Computed values

- rutile tungsten dioxide, (001) plane strained biaxially by +1.2%: GGA-PBEsol strain normal to the (001) plane -0.675 %
- LaSi₂NbO₈ (I4̄m2): GGA-PBE (remark: doubtful) hole mass (harmonic mean over directions) 1.417 m_e
- Ta2Nb4Se15 (Cm): GGA-PBEsol volume 25.9 Å³/atom
- Ga₅P₄As (I4̄m2): GGA-PBE electron effective mass 0.08 m_e